Simulation summary

In the lab, Ba0.5Sr0.5TiO3 (alloy, Pm-3m) shows an optical gap of 3.05 eV (film, spin-coated at 5500 rpm on Si, annealed at 850 C, Tauc plot from reflectance). Within vdW-DF-cx, monoclinic BaSrTi2O6 (BST 50/50) [Cm, No. 8] (+1.6% isotropic strain within the (010) plane) is found to have a computed band gap of 2.22 eV. When unstrained AlP (F-43m) is measured, the band gap is 2.45 eV (300 K). Within GW (G0W0@PBE), wurtzite aluminum monophosphide (+2% [11-20] uniaxial strain) is found to have a computed band gap of 2.46 eV.